First-principles data

Crystal & Symmetry & Method & Result \\
\hline
NbCu & P4/nmm & SCAN & formation energy 0.16 eV atom⁻¹ \\
MgCd2Sn2S5 & R-3m, no. 166 & DFT (r2SCAN) & second-order elastic constant C13 51.60 GPa; second-order elastic constant C33 112.5 GPa; second-order elastic constant C44 35.30 GPa; Poisson's ratio νH in the Hill approximation 0.303; polycrystalline longitudinal sound velocity 4.780 km s⁻¹; polycrystalline shear wave velocity 2.541 km s⁻¹ \\
YCuGa & C2/m, no. 12 & DFT (r2SCAN) & formation energy -0.57 eV atom⁻¹ \\
Bi4S3 & R-3m, no. 166 & rev-vdW-DF2 & average volume per atom 28.5 A^3/atom \\